ClFr₂H (space group R-3m, rhombohedral) / DFT-PBEsol / lowest optical phonon at the zone centre (negative if imaginary): 32.73 cm⁻¹
GaRh₂Sc₄ (space group R-3m, rhombohedral) / PET-MAD-S 1.6 (machine-learned potential) / lowest optical phonon at the zone centre (negative if imaginary): 86.39 cm⁻¹